Task: estimate the DD-RSH-CAM result for an O vacancy in monoclinic Bi₂CaO₄ in C2/c (at (0.1, 0.06, 0.28), Wyckoff 8f) (remark: further charges may be stable).
Answer: transition level ε(+1/+2) measured from the VBM 3.13 eV, transition level ε(+1/+2) measured down from the CBM 1.45 eV, transition level ε(0/+1) measured from the VBM 3.19 eV and donor ionization energy (0/+1) 1.38 eV

Q: What does DFT-r2SCAN give for the (110) surface of tetragonal Cu₂BiO₄ in I4₁/a (O termination above Bi)?
A: The vacuum work function is 5.39 eV.

Task: estimate the r2SCAN with HSE06 band edges result for substitutional C on the N site in gamma-Si₃N₄.
Answer: ZPL energy for electron capture by the 0 charge state 2.90 eV, Franck–Condon relaxation energy on electron trapping by the 0 charge state 0.91 eV, average phonon energy for electron capture in charge state 0 93 meV, lower bound on the HR factor for electron capture at charge 0 9.9, classical ΔEb for nonradiative electron capture at charge 0 1.08 eV and luminescence band maximum for radiative capture of an electron by the defect with charge 0 1.98 eV

Task: estimate the DFT-r2SCAN result for the (110) surface of tetragonal BiAsO₄ in I4₁/a (2 O termination above BiAs).
Answer: surface energy 0.90 J/m^2

Task: estimate the DFT-r2SCAN result for the (110) surface of cubic In₃Gd in Pm3̄m (GdIn termination above 2 In).
Answer: vacuum work function 3.34 eV

Q: What does r2SCAN+rVV10 with HSE06 band edges give for substitutional N on the O site in α-Bi₂O₅Se in Aem2 (Wyckoff position 8d at (0.42, 0.15, 0.17))?
A: The unpaired electron number in the q = +1 state is 0.00, the unpaired electron number in the q = 0 state is 1 and the unpaired electron number in the q = -1 state is 0.00.

Task: estimate the r2SCAN with HSE06 band edges result for a Ga vacancy in rhombohedral Al₇GaO₁₂ in R3̄ (at the chemical potential limit most favorable to the defect).
Answer: ΔHf (EF = E_VBM + Eg/2) 1.59 eV

Task: estimate the r2SCAN with HSE06 band edges result for Cl on O's site in beta-MgMoO4 in C2/m (site 8j at 0.14 0.36 0.61, in the growth that favours it most).
Answer: formation energy at the VBM for charge state +1 -1.92 eV, formation energy at the VBM for charge state 0 1.42 eV and formation energy at the VBM for charge state -1 6.07 eV

Task: estimate the r2SCAN with HSE06 band edges result for H at an interstitial site in orthorhombic Sr₂GeO₄ in Pna2₁.
Answer: transition level ε(−1/+1) measured from the VBM 3.84 eV and transition level ε(−1/+1) measured down from the CBM 1.64 eV

Q: What does r2SCAN with HSE06 band edges give for a Si vacancy in tetragonal BaSi₂P₂ in P4₂mc (Wyck. 4e, frac. coords 0.17 0.5 0.61, defect's lowest-energy growth limit) (remark: further charges may be stable)?
A: The ΔHf (EF = E_VBM + Eg/2) is 2.40 eV.

Q: What does DFT-HSE06 give for an O-on-Cl antisite in monoclinic MoErO₄Cl in C2/m (remark: 4f levels left out)?
A: The transition level ε(0/+1) measured from the VBM is 1.93 eV, the donor ionization energy (0/+1) is 1.83 eV, the acceptor ionization energy (−1/0) is 1.97 eV and the transition level ε(−1/0) measured down from the CBM is 1.78 eV.

Task: estimate the DFT-HSE06 result for the (101) surface of AgInTeSe in I212121 (ending in Ag over Se, from the bulk band edges).
Answer: ionization energy 5.68 eV